DFT results

[HSE06@PBE] Ba₃ZrSnO₇ (I4mm, No. 107): calculated widest gap in the density of states around EF = 4.158 eV, calculated energy gap between occupied and unoccupied states = 4.158 eV